Computed values

Calculations on triclinic Mn3Na2O7 [P-1, #2] with r2SCAN+U (remark: the magnetic order is undecided) yield a maximum magnetic moment on an individual atom of 2.60 μB, a saturation magnetisation μ_0M_s of 0.76 T and an energetic preference for ferromagnetism over the lowest-lying alternative ordering of 0.0 meV per magnetic atom.
Calculations on orthorhombic Pt3NiO6 [Cmmm, #65] with r2SCAN+U yield a maximum magnetic moment on an individual atom of 1.73 μB, a saturation magnetisation μ_0M_s of 0.00 T and an energetic preference for ferromagnetism over the lowest-lying alternative ordering of -4 meV per magnetic atom.
With DFT-r2SCAN, we obtain for tetragonal Al4Cu3Co [P4/mmm, #123] a maximum magnetic moment on an individual atom of 0.88 μB, a saturation magnetisation μ_0M_s of 0.00 T, a Fermi-level spin polarization magnitude of 0.00 % and an energetic preference for ferromagnetism over the lowest-lying alternative ordering of -6 meV per magnetic atom.
With DFT-r2SCAN, we obtain for trigonal CrTiAs2 [P-3m1, #164] a maximum magnetic moment on an individual atom of 2.89 μB, a saturation magnetisation μ_0M_s of 0.00 T, a Fermi-level spin polarization magnitude of 0.00 % and an energetic preference for ferromagnetism over the lowest-lying alternative ordering of -35 meV per magnetic atom.
Calculations on orthorhombic AlFe3Mn4 [Immm, #71] with DFT-r2SCAN yield a maximum magnetic moment on an individual atom of 3.41 μB, a saturation magnetisation μ_0M_s of 0.00 T and a Fermi-level spin polarization magnitude of 0.00 %.
Calculations on SrMnBiF [P4/nmm] with DFT-r2SCAN yield a maximum magnetic moment on an individual atom of 4.22 μB, a saturation magnetisation μ_0M_s of 0.00 T and an energetic preference for ferromagnetism over the lowest-lying alternative ordering of -309 meV per magnetic atom.
Calculations on monoclinic MoGd2O6 with r2SCAN+U (remark: the magnetic order is undecided) yield a maximum magnetic moment on an individual atom of 6.84 μB, a saturation magnetisation μ_0M_s of 0.00 T and an energetic preference for ferromagnetism over the lowest-lying alternative ordering of -2 meV per magnetic atom.
With DFT-r2SCAN, we obtain for tetragonal VTi4Ge3 [I4/mcm, #140] a maximum magnetic moment on an individual atom of 0.90 μB, a saturation magnetisation μ_0M_s of 0.00 T, a Fermi-level spin polarization magnitude of 0.00 % and an energetic preference for ferromagnetism over the lowest-lying alternative ordering of -27 meV per magnetic atom.
Calculations on Cs2NbF6 [P-3m1] with DFT-r2SCAN (remark: the magnetic order is undecided) yield a maximum magnetic moment on an individual atom of 0.49 μB, a saturation magnetisation μ_0M_s of 0.00 T and an energetic preference for ferromagnetism over the lowest-lying alternative ordering of -1 meV per magnetic atom.
Calculations on NaV2O5 [Pmmn] with r2SCAN+U yield a maximum magnetic moment on an individual atom of 0.39 μB, a saturation magnetisation μ_0M_s of 0.00 T and an energetic preference for ferromagnetism over the lowest-lying alternative ordering of -8 meV per magnetic atom.
Calculations on monoclinic Ir5Co3 [C2/c, #15] with DFT-r2SCAN yield a maximum magnetic moment on an individual atom of 2.07 μB, a saturation magnetisation μ_0M_s of 0.83 T, a Fermi-level spin polarization magnitude of 12 % and an energetic preference for ferromagnetism over the lowest-lying alternative ordering of 28 meV per magnetic atom.
Calculations on cubic Rh4MnMg3 [Im-3m, #229] with DFT-r2SCAN yield a maximum magnetic moment on an individual atom of 3.79 μB, a saturation magnetisation μ_0M_s of 0.00 T, a Fermi-level spin polarization magnitude of 0.00 % and an energetic preference for ferromagnetism over the lowest-lying alternative ordering of -63 meV per magnetic atom.
With DFT-r2SCAN, we obtain for rhombohedral BaSb3O6 [R-3, #148] (remark: the magnetic order is undecided) a maximum magnetic moment on an individual atom of 0.12 μB, a saturation magnetisation μ_0M_s of 0.07 T, a Fermi-level spin polarization magnitude of 80 % and an energetic preference for ferromagnetism over the lowest-lying alternative ordering of 3 meV per magnetic atom.
With DFT-r2SCAN, we obtain for rhombohedral AuPt8Ce3 [R3m, #160] (remark: the magnetic order is undecided) a maximum magnetic moment on an individual atom of 0.97 μB, a saturation magnetisation μ_0M_s of 0.14 T and a Fermi-level spin polarization magnitude of 42 %.
Calculations on monoclinic CrMgBaF7 [P2_1/c, #14] with r2SCAN+U (remark: the magnetic order is undecided) yield a maximum magnetic moment on an individual atom of 2.37 μB, a saturation magnetisation μ_0M_s of 0.27 T and an energetic preference for ferromagnetism over the lowest-lying alternative ordering of 0.0 meV per magnetic atom.
With r2SCAN+U, we obtain for tetragonal TiCu6O8 [I422, #97] a maximum magnetic moment on an individual atom of 0.61 μB, a saturation magnetisation μ_0M_s of 0.00 T and an energetic preference for ferromagnetism over the lowest-lying alternative ordering of -58 meV per magnetic atom.